Calculated properties

r²SCAN predicts that YPd6Au6 (Immm) has a ħω_p (intraband, unscreened) of 4.70 eV, a lowest unscreened intraband plasma energy over electric-field directions of 4.63 eV, a localised surface plasmon Q factor (−ε_1/ε_2) for 633 nm light of 0.37, a solar energy absorption of an opaque layer of 36 %, a fraction of daylight transmitted by a 10-nm-thick film of 28 % and a width of the hyperbolic region of 0.00 eV.

r²SCAN predicts that PdAuZnAl (P4mm) has a ħω_p (intraband, unscreened) of 8.41 eV, a lowest unscreened intraband plasma energy over electric-field directions of 8.26 eV, a ħω of the lowest plasmon of 16.08 eV, a localised surface plasmon Q factor (−ε_1/ε_2) for 633 nm light of 2.1, a solar energy absorption of an opaque layer of 23 % and a fraction of daylight transmitted by a 10-nm-thick film of 50 %.